DFT results

formula & symmetry & functional & volume per atom [Å^3/atom] \\
\hline
Al₅BP₆ & P31m, no. 157 & DFT-LDA & 18 \\
Al2GaP2As & Imm2 & GGA-PBE & 22 \\